Computed values

a model fitted to full electron-phonon transport (PBEsol, on bands fitted to HSE06's, with spin-orbit coupling) run on Cs2HgO2 in #139, carriers: electrons finished: highest direction-averaged electron power factor (PF), modelled by a fit to full matrix elements = 4.4 μW/(cm K²)
a model fitted to full electron-phonon transport (PBEsol, on bands fitted to HSE06's) run on LiBaP in #194, carriers: electrons finished: highest direction-averaged electron power factor (PF), modelled by a fit to full matrix elements = 14 μW/(cm K²)